ordered Zn0.25Hg0.75S (space group No. 160) by Stillinger-Weber (force field) => K0 79 GPa
La4PAsBiSb (space group P2/m) by DFT (PBEsol) => K0 64 GPa
K4HgSb2 (space group R-3m) by DFT (PBEsol) => K0 13 GPa
PdSrZn (space group No. 187) by HSE06 hybrid DFT => K0 48 GPa